DFT results

InGa5N3PAs2 in Cm, no. 8 by DFT (r2SCAN) → density of states within about 0.4 eV of the Fermi level 0.115 states/eV per atom, energy of mixing from In6N3PAs2 and Ga6N3PAs2 in the P31m structure 73.16 meV/atom
Y2SSe2 in Immm, no. 71 by WC → calculated smallest direct gap 1.474 eV
ZrNiGe in P63mc by DFT (PBEsol) → bulk modulus 157 GPa
YZr2Zn9 in C2/m, Ta substituting for Zr, 1 in 6 by r²SCAN+SOC → density of states within about 0.4 eV of the Fermi level 0.599 states/eV per atom
EuTaO4 in C2/c, F substituting for O (3-fold site), 1 in 16 by DFT (PBEsol) → substitution energy -1.98 eV
La3CoAl3Sn2 in P31m, no. 157, neutral antisite Sn on the Al sublattice (Sn_Al), 27-atom cell, from the pure elements by DFT (LDA) (remark: doubtful: it includes the strain energy of another functional's geometry) → formation energy -0.21 eV
NbSeSI2 in P-1, no. 2, 2D sheet, 1 layer by HSE06+D3 → mean distance to the nearest neighbour 2.528 Å, height between the outermost atoms 4.344 Å, lattice constant a 7.100 Å, lattice constant b 11.82 Å
NiCu2Sn4 (001) surface in C2/m, no. 12, 10.3 Å film by r²SCAN+rVV10 → density of states within about 0.2 eV of the Fermi level 0.373 states/eV per atom